Simulation summary

[r²SCAN+U] triclinic RbFeSi2O6 (No. 1): site magnetic moment (max.) = 3.75 Bohr magnetons, saturation magnetic polarisation J_s = 0.00 T, energy of the lowest non-ferromagnetic order relative to the ferromagnetic state = -107 meV per magnetic atom
[r2SCAN] monoclinic NiRe2O6 (No. 14): site magnetic moment (max.) = 1.61 Bohr magnetons, saturation magnetic polarisation J_s = 0.00 T, magnitude of the spin polarization at the Fermi level = 0.0 %, energy of the lowest non-ferromagnetic order relative to the ferromagnetic state = -19 meV per magnetic atom
[r2SCAN] KAgAc2Se4 (R-3m): total magnetic moment per atom = 0.00 μB per atom
[r2SCAN] tetragonal CdFe2S4 (No. 113): cell volume per atom = 22.5 Å3/atom
[r²SCAN+U+V (U and V by linear response)] tetragonal CdFeS2 (No. 115), element: Fe: maximum atomic moment m_max within r²SCAN+U+V = 3.54 Bohr magnetons
[diffusion Monte Carlo on cohesion (with LDA's fixed nodes, against r²SCAN)] orthorhombic Be4SiN4 (No. 25): ΔE_coh (DMC − DFT) = -0.16 eV atom⁻¹
[r²SCAN+U] monoclinic CsMoCl3 (No. 15): cell volume per atom = 31.7 Å3/atom
[PBEsol+DMFT at 600 K, paramagnetic] Sr5Mn5O13 (P4/m), double counting: following, kelvin: 600: PM-phase electronic gap within DMFT = 1.2 eV, DMFT long-time local moment along one axis in the paramagnetic state, maximum over sites = 3.8 Bohr magnetons, largest equal-time local moment ⟨m_z²⟩^(1/2) from dynamical mean-field theory (DMFT) = 3.94 Bohr magnetons